{"formula": "single adsorbed Cu atom on Cu(100) surface-alloyed with Ni to 25% of the top layer", "xc": "r²SCAN+rVV10", "remark": "not checked against measurements; the added element's arrangement is assumed", "adatom migration barrier for hopping in the most favorable direction [eV]": 0.733, "exchange diffusion barrier with a surface atom [eV]": 0.872}
{"formula": "lone Mo adatom on two epitaxial Cu monolayers strained to the in-plane lattice of the underlying Rh(111)", "xc": "DFT (PBEsol)", "remark": "not checked against measurements; the adatom is metastable, as it's lower once it enters or rearranges the surface; a lower route may have been missed; functionals disagree on its spin; the added element's arrangement is assumed", "adatom migration barrier for hopping in the most favorable direction [eV]": 0.120}
{"formula": "lone Ru ad-atom on Co(10-10)", "xc": "r²SCAN+rVV10", "remark": "this method missed its lab check on barriers", "adatom migration barrier for hopping in the most favorable direction [eV]": 0.114, "E_d (hopping, second easiest direction) [eV]": 1.333, "exchange diffusion barrier with a surface atom [eV]": 0.967}
{"formula": "lone Mo adatom on two epitaxial Pd monolayers strained to the in-plane lattice of the underlying Ru(0001)", "xc": "r²SCAN+rVV10", "remark": "not checked against measurements; functionals disagree on its spin; the added element's arrangement is assumed", "adatom migration barrier for hopping in the most favorable direction [eV]": 0.106}
{"formula": "one Ge atom adsorbed on clean p(2×2)-reconstructed Si(100) with asymmetric dimers", "xc": "DFT (PBEsol)", "remark": "the same calculation in r2SCAN+rVV10 missed its lab check on barriers; probably depends on the cell's size", "adatom migration barrier for hopping in the most favorable direction [eV]": 0.423, "E_d (hopping, second easiest direction) [eV]": 0.916}
{"formula": "single adsorbed rhodium atom on a pseudomorphic rhodium double layer supported on Ir(111)", "xc": "DFT (PBEsol)", "remark": "not checked against measurements; functionals disagree on its spin; the added element's arrangement is assumed", "adatom migration barrier for hopping in the most favorable direction [eV]": 0.258}
{"formula": "single Mo adatom on Ta(110) with Ir in a quarter of its top layer", "xc": "r²SCAN+rVV10", "remark": "not checked against measurements; the added element's arrangement is assumed", "adatom migration barrier for hopping in the most favorable direction [eV]": 1.557, "exchange diffusion barrier with a surface atom [eV]": 1.361}
{"formula": "isolated S adatom on graphene", "xc": "r²SCAN+rVV10", "remark": "this method missed its lab check on barriers", "adatom migration barrier for hopping in the most favorable direction [eV]": 0.314}
{"formula": "single Nb adatom on a (1×1) Nb monolayer on Mo(110)", "xc": "r²SCAN+rVV10", "remark": "not checked against measurements; the added element's arrangement is assumed", "adatom migration barrier for hopping in the most favorable direction [eV]": 0.257}
{"formula": "a single Cu adatom on bare cubic TaN(100), distorted", "xc": "r²SCAN+rVV10", "remark": "this method missed its lab check on barriers; the slab's magnetism may be an artefact; a soft, vacancy-free slab, unlike the real crystal", "adatom migration barrier for hopping in the most favorable direction [eV]": 0.049, "E_d (hopping, second easiest direction) [eV]": 0.294}
{"formula": "lone Ni ad-atom on Al(111)", "xc": "r²SCAN+rVV10", "remark": "this method missed its lab check on barriers", "adatom migration barrier for hopping in the most favorable direction [eV]": 0.063, "exchange diffusion barrier with a surface atom [eV]": 0.347}
{"formula": "lone Ti ad-atom on W(110)", "xc": "DFT (PBEsol)", "remark": "the same calculation in r2SCAN+rVV10 missed its lab check on barriers", "adatom migration barrier for hopping in the most favorable direction [eV]": 0.480}
{"formula": "P_1 on clean InP(110)", "xc": "r²SCAN+rVV10", "remark": "this method missed its lab check on barriers", "adatom migration barrier for hopping in the most favorable direction [eV]": 0.639, "E_d (hopping, second easiest direction) [eV]": 0.934}